Relaxed structures from a DFT study of Ti on Zr's site next to interstitial F in ZrO2 (P21/c)

They can include metastable forms, forms that only their symmetry keeps from distorting, and reference structures, such as a clean host or a free molecule. Many lattices were held, and may come from another functional. Learned potentials proposed many of the starting structures, and made any amorphous part.

A supercell with the defect (1 F, 96 O, 1 Ti and 47 Zr atoms, charge -2, net moment 1 μB), relaxed in HSE06:
145
Lattice="-4.2917 -10.4497 -5.2508 4.2917 -10.4497 5.2508 -11.1685 5.2249 5.2802" pbc="T T T"
Zr -3.208 -10.303 -3.691
O -4.871 -9.157 -2.763
O -4.57 -11.802 -2.479
O -4.477 -6.599 -2.502
O -2.512 -9.568 -1.851
O -2.605 -14.767 -1.848
O -7.767 -9.534 -1.838
O -2.609 -4.324 -1.833
Zr -6.069 -10.67 -1.522
Zr -6.046 -5.473 -1.524
Zr -3.74 -13.24 -1.106
Zr -9.005 -8.054 -1.071
Zr -3.775 -8.105 -1.126
O -12.306 -7.202 -0.961
O -2.099 -17.392 -0.784
O -7.265 -12.16 -0.774
O -2.095 -6.951 -0.801
O -7.255 -6.944 -0.778
O -2.154 -12.087 -0.58
O -0.233 -19.638 -0.161
O -5.351 -14.388 -0.136
O -0.233 -14.399 -0.133
O -10.513 -9.228 -0.102
O -5.362 -9.179 -0.138
O -0.232 -9.195 -0.099
O -5.363 -3.965 -0.113
O -0.242 -3.973 -0.14
O -10.459 -3.913 -0.135
O -4.909 -6.504 0.124
O -4.933 -11.709 0.151
O -10.037 -6.533 0.154
F -12.268 -5.398 0.536
O -3.025 -13.996 0.8
O -8.181 -8.754 0.799
O -3.036 -8.759 0.786
O -8.175 -3.533 0.809
O -3.034 -3.515 0.799
O -13.484 -3.33 0.899
Zr -1.298 -18.103 1.105
Zr -6.48 -12.842 1.115
Zr -1.336 -12.821 1.137
Zr -6.49 -7.614 1.098
Zr -1.32 -7.649 1.096
Zr -11.748 -7.54 1.139
Zr -11.652 -2.393 1.131
Zr -6.493 -2.407 1.121
Zr -1.32 -2.38 1.111
Zr -4.235 -15.456 1.537
Zr 0.917 -15.441 1.513
Zr -9.414 -10.211 1.542
Zr -4.239 -10.235 1.544
Zr 0.896 -10.242 1.505
Zr -4.225 -5.015 1.531
Zr 0.905 -5.009 1.506
Zr -4.251 0.229 1.546
Zr -9.442 -5.009 1.551
O -2.522 -16.607 1.849
O -7.692 -11.347 1.847
O -2.523 -6.137 1.841
O -7.676 -0.902 1.834
O -2.563 -0.91 1.837
O -2.563 -11.37 1.933
O -7.694 -6.138 1.852
O -13.163 -6.615 2.274
O -0.638 -14.352 2.52
O -5.799 -14.335 2.505
O -10.977 -9.07 2.508
O -5.799 -9.108 2.503
O -0.661 -9.12 2.521
O -5.793 -3.894 2.515
O -0.642 -3.893 2.479
O -10.944 -3.841 2.503
O -5.826 1.343 2.524
O -5.367 -17.013 2.777
O -10.519 -11.779 2.778
O -5.361 -11.79 2.769
O -0.203 -11.794 2.777
O -5.348 -6.571 2.756
O -0.195 -6.583 2.759
O -10.58 -6.516 2.777
O -10.521 -1.342 2.769
O -5.362 -1.349 2.777
O -8.662 -14.772 3.448
O -3.449 -14.776 3.417
O 1.677 -9.555 3.41
O -8.649 -9.543 3.433
O -3.474 -9.536 3.447
O -8.625 -4.336 3.428
O -3.462 -4.328 3.425
O -8.687 0.786 3.43
Zr -6.941 -10.669 3.735
Zr -6.927 -5.453 3.728
Zr -1.745 -5.439 3.734
Zr -6.979 -15.91 3.814
Zr -12.08 -10.665 3.753
Zr -1.766 -10.672 3.765
Ti -12.147 -5.521 3.796
Zr -12.073 -0.228 3.751
Zr -6.939 -0.242 3.757
Zr -9.822 2.348 4.13
Zr -9.849 -13.266 4.184
Zr -4.658 -13.294 4.156
Zr 0.487 -13.291 4.167
Zr -4.67 -8.052 4.169
Zr 0.492 -8.069 4.162
Zr -9.875 -8.015 4.155
Zr -9.871 -2.884 4.162
Zr -4.672 -2.839 4.168
O -8.114 -12.177 4.465
O -2.96 -12.159 4.5
O 2.203 -12.16 4.469
O -8.122 -6.941 4.468
O -2.963 -6.925 4.486
O -8.125 -1.749 4.473
O -6.239 -9.175 5.128
O -6.235 -3.967 5.135
O -1.083 -9.171 5.156
O -10.955 -11.697 5.397
O -5.793 -11.712 5.39
O -0.628 -11.721 5.396
O -10.899 -6.541 5.434
O -5.79 -6.494 5.386
O -0.632 -6.492 5.393
O -10.939 -1.286 5.403
O -5.794 -1.296 5.403
O -10.893 3.931 5.406
O 1.265 -8.751 6.044
O -9.056 1.642 6.001
O -9.067 -8.731 6.055
O -3.92 -8.717 6.08
O -9.059 -3.541 6.054
O -3.906 -3.509 6.056
Zr -7.362 -7.613 6.359
Zr -2.21 -7.591 6.393
Zr -7.369 -2.399 6.364
Zr -5.107 -10.249 6.78
Zr -5.11 -4.998 6.79
O -8.524 -11.298 7.094
O -8.544 -6.127 7.109
O -3.393 -6.082 7.099
O -8.56 -0.918 7.117
O -6.674 -9.103 7.754
O -6.678 -3.878 7.758
O -6.212 -6.566 8.015
Zr -7.772 -5.446 9.005
